ordered LaCo2BSi0.5Ge0.5 in Amm2 was studied in PET-OMat-S (machine-learned potential), where its compression modulus equals 114 GPa.
ordered HgS0.6Te0.4 in I-4m2 was studied in DFT (LDA), where its compression modulus equals 56 GPa.
ordered In0.75Ga0.25Sb0.5As1.5 in P3m1 was studied in DFT-PBEsol, where its compression modulus equals 44 GPa.
GaAsS4 in I-4 was studied in DFT-PBEsol, where its compression modulus equals 20 GPa.
Within DFT-PBEsol, Ge2Si4Ta2Zr in C222 is found to have a compression modulus of 169 GPa.
Within SevenNet-0 (machine-learned potential), La2O6PbTi in R-3 is found to have a compression modulus of 97 GPa.
Within DFT-PBEsol, GaPd2Ta in P4/mmm is found to have a compression modulus of 199 GPa.
Within DFT-PBEsol, Bi4MnRu in P2/m (remark: not the ground state) is found to have a compression modulus of 73 GPa.
Fe5Zr in F-43m was studied in DFT-PBEsol, where its compression modulus equals 183 GPa.
Within DFT-PBEsol, MnV2 in I4/mmm is found to have a compression modulus of 241 GPa.
Within PET-OMat-S (machine-learned potential), MoRhNi in P63/mmc is found to have a compression modulus of 240 GPa.
Within Stillinger-Weber (force field), ordered Zn0.25Cd0.5Hg0.25S0.75Se0.25 in Pm is found to have a compression modulus of 66 GPa.